Computed values

Compound; Case; Method; Remark; +4/+2 CTL referenced to the VBM of amorphous HfO2 [eV]
an O vacancy with added 2 H near the interface of amorphous HfO2 on amorphous SiO2; 5.5 Å into the amorphous HfO2 from interface 1; TASK; "one site in one model; the passivant doesn't stay bonded at the defect; the same calculation in HSE06 missed its lab check"; 2.39